Simulation summary

formula  symmetry  system  method  remark  result
corundum (aluminum oxide)  -  carbon-for-oxygen substitution paired with a silicon-for-aluminum substitution (C$_{\mathrm{O}}$–Si$_{\mathrm{Al}}$), charge state +2, C1 symmetry  RPBE at r²SCAN's lattice  -  d(C–O) at the defect (80-atom host supercell, 1 k-point) 1.574 Å; average distance between the defect Si and its 3 neighbouring O atoms in a supercell of 80 lattice sites sampled at a single k-point 1.789 Å
β-Si$_{3}$N$_{4}$(0001) slab terminated by 6.0 OH and 6.0 NH per square nanometer of surface  -  Cl atom (bonded to B; one of 2 alike) of intact adsorbed BCl3, adsorption density 0.67 nm⁻²  PBEsol ΔSCF on r²SCAN+rVV10 geometries  not checked against measurements; the surface is metastable, as it has a lower form; a bond of the surface opens  Cl 2p3/2 binding energy minus that of Cl bonded to B in gaseous BCl$_{3}$ -2.69 eV
ZB gallium arsenide  -  tellurium-for-arsenic substitution paired with hydrogen at an interstitial site (Te$_{\mathrm{As}}$–H$_{\mathrm{i}}$), charge 0, atom: As with 4 Ga at 2.43 to 2.46 Å, 3.0 Å from the defect  r²SCAN ΔSCF  such values missed their lab check; one k-point can split like atoms by about 0.3 eV  change in arsenic 3d binding energy from its perfect-crystal value -0.15 eV; initial-state contribution to the As 3d core-level shift relative to the perfect crystal -0.15 eV; final-state contribution to the As 3d core-level shift relative to the perfect crystal 0.00 eV
tetragonal SrTiO3  I4/mcm  Mg on Ti's site next to interstitial H, charge -1, Cs symmetry, local vibrational mode: the highest of 3, mainly a stretch of O-H  r2SCAN meta-GGA  the perfect host has unstable modes in r2SCAN; rough, as the stretch pulls hard on its neighbours  wave number within the harmonic approximation 3485 cm^-1; harmonic wavenumber with deuterium substituted for the hydrogen atom of the defect 2538 cm^-1; harmonic vibrational frequency with ¹⁸O substituted for ¹⁶O at an O site 0.97 Å from the defect H atom 3473 cm^-1
gas-phase abstraction SiH(N(CH3)2)3 + F → Si(N(CH3)2)3 + HF  -  -  ωB97X-D3(BJ)  -  length of the newly formed F–H bond in the second product 0.93 Å; F–H Mayer bond order in the second product (new bond) 0.97; Hirshfeld atomic charge of F in the second reaction product -0.22 e
amorphous MgAl2O4  -  one Kr atom, at one cell's bottleneck, in a ring of 5 Al, 1 Mg and 6 O atoms, centred 1.3 Å from the nearest atom of the undisturbed glass, closest contact Kr to O 2.50 Å, at the transition state  r²SCAN+rVV10  a learned potential made the glass; bonds of the glass change; a lower path may be missing  rigid-host harmonic ω$_{max}$ of the guest 230 cm^-1; 2nd highest harmonic frequency from the guest-only partial Hessian 140 cm^-1
hexagonal lanthana  -  silicon-for-lanthanum substitution paired with a strontium-for-lanthanum substitution (Si$_{\mathrm{La}}$–Sr$_{\mathrm{La}}$), charge +1, spin 1/2, about C1 symmetry, nucleus: O with 5 La at 2.61 to 2.81 Å and 3 O at 2.80 to 2.98 Å, with the most spin  DD-PBE0 on HSE06 geometries  a lower, rearranged state exists  a$_{iso}$(¹⁷O) -42.2 MHz; electron–nuclear dipolar coupling constant T for ¹⁷O (A∥ = A$_{iso}$ + 2T) -125 MHz; ¹⁷O NQCC -15.3 MHz; Voronoi atomic spin population ρ 0.866 electrons
bare cubic TaN(100), distorted  -  surface Ta atom (bonded to H and 5 N; 0.7 Å below the adsorbate-free surface's top heavy atom; one of 2 alike) beside intact adsorbed SiH2(NEt2)2, coverage 0.65 per nm²  PBEsol ΔSCF on r²SCAN+rVV10 geometries  its lab check passed, but had no case like this; the thin slab distorts; the surface is metastable, as it has a lower form; the slab is probably too thin, so it may be 0.4 eV off  ΔBE(Ta 4f7/2) vs. the substrate peak -0.33 eV
Ag (silver)  Fm$\bar{3}$m  lithium diffusion via vacancies, occupying the Ag lattice site, associated with a missing Ag atom  RPBE on r²SCAN geometries  the same calculation in r2SCAN missed its lab check on differences between solutes  diffusion activation energy at the equilibrium vacancy concentration 1.17 eV; diffusion activation energy at constant vacancy concentration 0.54 eV
aqueous half-reaction [Ce(C2O4)(H2O)6]²⁺ + H2O + e⁻ ⇌ [Ce(C2O4)(H2O)7]⁺  -  ligand, in any protonation state: oxalate  PBE0-D3(BJ)/SMD//B3LYP-D4 with 12 explicit outer waters  the method's mean absolute error on like measurements is 0.19 V  E° vs SHE 1.71 V
bare molybdenum (110) substrate  -  band of the antisymmetric Mo-C stretch of C bonded to Co, three Mo and O (the higher in wavenumber of 2 such; one mode per cell) at the reacting site after the step CoCp(CO)2 → Co(C5H5)(CO)* + CO*, slab model with a cell area of 1.1 nm²  DFT (PBEsol)  such values missed their lab check in r2SCAN+rVV10; the product may have lower forms  wave number (harmonic) 475 cm^-1
tantalum interstitial in amorphous In$_{2}$O$_{3}$  -  E$_{F}$ at midgap  HSE06 on r²SCAN geometries  not checked against measurements; a learned potential made the glass; the cell was lower at charge +3 and +4, which isn't counted  lowest-energy charge state 5 e
β-gallium(III) oxide  -  lithium-for-gallium substitution paired with lithium at an interstitial site (Li$_{\mathrm{Ga}}$–Li$_{\mathrm{i}}$), charge state -1, at the Ga site coordinated by 6 O at 1.94–2.08 Å  r2SCAN meta-GGA  -  QTAIM charge of a single Ga atom 3.1 Å away from the defect centre 2.00 e; Ga Bader charge (mean of 2 atoms, 3.7 Å from defect centre) 1.90 e; QTAIM charge of a single O atom 4.1 Å away from the defect centre -1.30 e
TiN (titanium nitride)  Fm$\bar{3}$m  periodically ordered alloy containing 1 W_Ti per 8 Ti lattice sites, neutral Ti7WN8 cell of symmetry Fm-3m, in tension along [100], other stresses relaxed  RPBE  not checked against measurements; earlier instabilities weren't tested; the pure host has one before its peak  tensile σ$_{ideal}$ (first true-stress peak) 28.1 GPa; engineering tensile strain at peak stress 12.5 %
diamond cubic Si  Fd-3m  In on Si's site next to interstitial Ni, charge 0, spin 1/2, about Cs symmetry, nucleus: Ni with 5 Si at 2.27 to 2.37 Å and 1 In at 2.53 Å, part of the defect and with the most spin  HSE06 hybrid DFT  transition-metal guests' couplings missed their lab check; much of the isotropic part may be the PAW potential's error; the orbital term is left out, and may be large  ⁶¹Ni principal hyperfine coupling constant of smallest magnitude 11.3 MHz; ⁶¹Ni principal hyperfine coupling constant of intermediate magnitude 13.3 MHz; largest-magnitude eigenvalue of the nickel-61 hyperfine coupling tensor 141 MHz; ⁶¹Ni core-polarisation contact hyperfine term 43.1 MHz
gaseous AlMe2(acac)  -  name: (acetylacetonato)dimethylaluminium  binary-encounter-Bethe (BEB) theory on G0W0 levels//ωB97X-D3(BJ)  not checked against measurements  electron-impact total ionization cross section (TICS) at 70 eV 24.9 Å²; electron-impact total ionization cross section (TICS) at 100 eV 24.3 Å²; electron-impact total ionization cross section (TICS) at 200 eV 19.3 Å²; electron-impact total ionization cross section (TICS) at 500 eV 11.4 Å²; electron-impact total ionization cross section (TICS) at 1000 eV 6.90 Å²